Task: estimate the r²SCAN-D4//ωB97X-D3(BJ) result for the bimolecular oxidative-addition reaction between IrH(CO)3(g) and CH3CH2I(g) producing IrH(C2H5)I(CO)3(g) (remark: the same calculation in ωB97M-V missed its lab check on transition metals' reaction enthalpies).
Answer: heat of reaction ΔH at 298 K -109.4 kJ/mol

Q: What does PW6B95-D3(BJ)//ωB97X-D3(BJ) give for the gas-phase addition WOF4 + H2S → W(OH)(SH)F4 (remark: not checked against measurements)?
A: The heat of reaction ΔH at 298 K is 25.0 kJ/mol.

Q: What does ωB97M-V//ωB97X-D3(BJ) give for the gas-phase addition W((CH3)3CN)2(N(CH3)2)2 + NH3 → W((CH3)3CNH)((CH3)3CN)(N(CH3)2)2(NH2) (remark: not checked against measurements)?
A: The heat of reaction ΔH at 298 K is -0.7 kJ/mol, the reaction free energy ΔG at 100 °C and 1 bar is 68.3 kJ/mol, the reaction free energy ΔG at 200 °C and 1 bar is 85.6 kJ/mol, the reaction free energy ΔG at 300 °C and 1 bar is 102.5 kJ/mol and the reaction free energy ΔG at 400 °C and 1 bar is 118.9 kJ/mol.

Task: estimate the r²SCAN-D4//ωB97X-D3(BJ) result for the gas-phase oxidative addition RhCp(CO) + PH3 → RhH(PH2)Cp(CO) (remark: the same calculation in ωB97M-V missed its lab check on transition metals' reaction enthalpies).
Answer: heat of reaction ΔH at 298 K -192.7 kJ/mol

Q: What does PW6B95-D3(BJ)//ωB97X-D3(BJ) give for the bimolecular oxidative-addition reaction between Pt(CH3)2(CO)2(g) and H2O(g) producing PtH(CH3)2(OH)(CO)2(g) (remark: the same calculation in ωB97M-V missed its lab check on transition metals' reaction enthalpies; the path may end in a higher isomer of the product)?
A: The heat of reaction ΔH at 298 K is 145.5 kJ/mol.

Task: estimate the ωB97M-V//ωB97X-D3(BJ) result for the gas-phase reaction VOCl3 + (CH3)3CNH2 → VO((CH3)3CNH)Cl2 + HCl (remark: this method missed its lab check on transition metals' reaction enthalpies).
Answer: heat of reaction ΔH at 298 K -8.6 kJ/mol, reaction free energy ΔG at 100 °C and 1 bar 0.6 kJ/mol, reaction free energy ΔG at 200 °C and 1 bar 3.5 kJ/mol, reaction free energy ΔG at 300 °C and 1 bar 6.3 kJ/mol and reaction free energy ΔG at 400 °C and 1 bar 9.1 kJ/mol

Task: estimate the PBE0-D3(BJ)//ωB97X-D3(BJ) result for the oxidative addition of HF to Rh(acac)(CO) to form RhH(acac)F(CO) in the gas phase (acac: acetylacetonate) (remark: the same calculation in ωB97M-V missed its lab check on transition metals' reaction enthalpies; a species has a lower, rearranged form).
Answer: heat of reaction ΔH at 298 K -43.6 kJ/mol

Task: estimate the ωB97M-V//ωB97X-D3(BJ) result for the gas-phase oxidative addition Mo(CH2CHCH2)Cp(CO) + HI → MoH(CH2CHCH2)CpI(CO) (remark: this method missed its lab check on transition metals' reaction enthalpies; the path may end in a higher isomer of the product).
Answer: heat of reaction ΔH at 298 K -153.4 kJ/mol, reaction free energy ΔG at 100 °C and 1 bar -93.9 kJ/mol, reaction free energy ΔG at 200 °C and 1 bar -77.6 kJ/mol, reaction free energy ΔG at 300 °C and 1 bar -61.3 kJ/mol and reaction free energy ΔG at 400 °C and 1 bar -45.0 kJ/mol